Q: What does r²SCAN give for LaRh2Si2 (lanthanum rhodium silicide) (#139)?
A: The absorption of a small sphere in water (400 to 700 nm) is 17 μm²/μm³ and the absorption of a small sphere in water (700 to 1350 nm) is 7.0 μm²/μm³.

Task: estimate the r²SCAN result for Mg4Pd2Ga3 intermetallic (#12).
Answer: colour CIELAB (L*) 85, colour CIELAB (a*) 1, colour CIELAB (b*) 6 and colour CIELAB (C*) 6